First-principles data

1. tetragonal Tl2CrFeF6 [I4/mmm], neutral point defect F_{i}, simulation box of 30 atoms: r2SCAN meta-GGA net magnetic moment of the simulation cell (spin only) 23 μB, largest on-site spin moment 3.718 μB
2. rhombohedral HfSeH2 [R-3m], free-standing 2D crystal, 1L: r²SCAN+D3(BJ) orientationally averaged effective hole mass (harmonic average) 0.483 m_e
3. monoclinic Ca3V2O8 [C2/m], point defect Sn_{V}, 1/8 substitution: HSE06 hybrid DFT lattice parameter along the a axis 10.18 Å, b 5.595 Å, cell parameter along the c axis 6.713 Å, mean dopant–neighbour distance over the 4 closest atoms 1.942 Å, relative change in volume per atom 3.053 %
4. MgAg2SnSe4 [I-42m], Pb substituting for Ag, 1 in 10: r2SCAN meta-GGA lattice parameter along the a axis 5.965 Å, cell parameter along the c axis 12.62 Å, mean dopant–neighbour distance over the 4 closest atoms 2.933 Å, relative change in volume per atom 2.334 %
5. monoclinic Cd3SSeTe [Cc], (010) surface, 7.5-Å-thick slab: DFT-LDA electron affinity (EA) 4.42 eV
6. monoclinic HgP2 [Cm], (11-20) surface, 10.0-Å-thick slab: HSE06 hybrid DFT (remark: doubtful: it includes the strain energy of another functional's geometry) surface energy per unit area 0.39 J m-2
7. ZrNi2Si2 [I4/mmm]: DFT (PBEsol) DOS near E_F (about ±0.4 eV) 0.612 states/eV per atom
8. orthorhombic Nb3TeSe [Fmm2]: rev-vdW-DF2 mixing energy relative to Nb3Te2 and Nb3Se2 in the I4/mmm structure 4.364 meV/atom
9. monoclinic ScSb3Se4Te2 [Pm]: GLLB-SC orientationally averaged effective hole mass (harmonic average) 0.252 m_e
10. trigonal NiCuSb2 [P-3m1]: r²SCAN+rVV10 (remark: doubtful: it includes the strain energy of another functional's geometry) formation energy per atom -0.15 eV atom⁻¹
11. orthorhombic Hf4PdCu [Cmmm], neutral point defect V_{Cu}, simulation box of 36 atoms: r²SCAN+D3(BJ)-ATM DOS near E_F (about ±0.4 eV) 0.629 states/eV per atom
12. hexagonal LuTeH [P-6m2], (11-20) surface, 7.7-Å-thick slab: r2SCAN meta-GGA electron affinity (EA) 3.38 eV